DFT (r2SCAN) predicts that Tl3Ca2SbO6 [C2/m] has a hole mass (at 4° from c) of 0.50 m_e, a hole mass (at 4° from the normal to the bc plane) of 1.6 m_e and a hole mass (along b) of 4.0 m_e.